r2SCAN meta-GGA gives Ta at an interstitial site (Ta$_\text{i}$) in Al$_{3}$As$_{4}$In (space group No. 215) (an ordered alloy) a r$_{min}$(Ta–Al), charge state q = +2 of 2.69 Å, a r$_{min}$(Ta–Al), charge state q = +1 of 2.62 Å, a r$_{min}$(Ta–Al), charge state q = 0 of 2.61 Å and a r$_{min}$(Ta–Al), charge state q = -1 of 2.59 Å.